Calculated properties

* Co4NiCu2 (space group No. 160): r2SCAN+rVV10 (remark: doubtful: it includes the strain energy of another functional's geometry) heat of formation 0.07 eV per atom
* TiCo3Ni5 (space group No. 44): EAM (force field) Voigt–Reuss–Hill shear modulus 68.00 GPa, Hill Young's modulus E_H 179.3 GPa, maximum zone-centre phonon frequency ω_max of the modelled cell 318.7 cm⁻¹, mixing energy relative to TiNi8 and TiCo8 in the I4/mmm structure 1.564 meV per atom, ν_H 0.319, polycrystalline longitudinal sound velocity 5.563 km/s
* MgLaYAl, (110)-oriented film, ~8 Å thick: DFT-PBEsol cell length a 5.279 Å, b lattice parameter 7.465 Å, average nearest-neighbor distance 3.156 Å, vertical height h between the lowest and highest atoms 5.715 Å
* AuCu2NiSn2 (space group C2/m): SevenNet-l3i5 (machine-learned potential) bulk modulus B_0 105 GPa
* Pt5InBi (space group No. 123), antimony substitutional on bismuth, 1/4 substitution: AM05 mean density of states in a window of roughly ±0.4 eV centred on E_F 0.361 states/eV per atom
* Sc6Zr2O (space group No. 12), (100) surface plane, 17.4 Å thick layer: DFT-r2SCAN average nearest-neighbor distance 2.580 Å, film thickness (nucleus to nucleus) 15.43 Å, shortest interatomic distance d_min 2.176 Å
* Sr2Pd4GeBi3 (space group No. 115), neutral bismuth vacancy (5-fold site), 30 atoms/cell: DFT-HSE06 mean density of states in a window of roughly ±0.4 eV centred on E_F 0.449 states/eV per atom
* Hf3Ti2S5Se5 (space group No. 8): r2SCAN+rVV10 cell length a 13.73 Å, b lattice parameter 3.616 Å, cell parameter along the c axis 13.81 Å, mass per unit volume 5.749 g/cm^3, average nearest-neighbor distance 2.512 Å, ∠(a, c) of the conventional cell 91.75 °
* Ca2Zn2PS2Cl (space group No. 44): DFT-r2SCAN mass per unit volume 3.280 g/cm^3, average nearest-neighbor distance 2.477 Å, cell length a 5.193 Å, b lattice parameter 5.699 Å, cell parameter along the c axis 11.68 Å, average distance d_avg from Ca to the 6 nearest atoms 2.779 Å
* La3AgAl3Ge2 (space group No. 189): SevenNet-0 (machine-learned potential) heat of formation -0.65 eV per atom
* Cd2B2O5 (space group P-1), Zn substituting for B (site 1 of 2), 1 in 8: MACE-MPA-0+D3(BJ) (machine-learned potential) substitutional energy 4.70 eV
* Ca5MgS6 (space group No. 12), neutral calcium vacancy (site 1 of 3), 36 atoms/cell: DFT-r2SCAN (remark: doubtful: the moment doesn't fit the electron count, so bands are partly filled on this k-mesh) net spin magnetization integrated over the cell 1.009 Bohr magnetons, largest local magnetic moment (spin contribution) 0.142 Bohr magnetons
* PdNi2P (space group No. 63), (001) surface plane, 13.0 Å thick layer: r2SCAN+rVV10 theoretical band-gap energy 0.00 eV
* Zr5Ga2Sb (space group No. 69): DFT-r2SCAN mean density of states in a window of roughly ±0.4 eV centred on E_F 1.056 states/eV per atom
* Zr5RhZn4 (space group P4/mmm): DFT-r2SCAN mean density of states in a window of roughly ±0.4 eV centred on E_F 0.548 states/eV per atom
* CsKCdPbO4 (space group No. 10): MACE-MPA-0 (machine-learned potential) Voigt–Reuss–Hill shear modulus 27.58 GPa, Hill Young's modulus E_H 72.84 GPa, maximum zone-centre phonon frequency ω_max of the modelled cell 429.9 cm⁻¹, mixing energy relative to K2CdPbO4 and Cs2CdPbO4 in the P2/m structure 36.63 meV per atom, ν_H 0.321, polycrystalline longitudinal sound velocity 4.006 km/s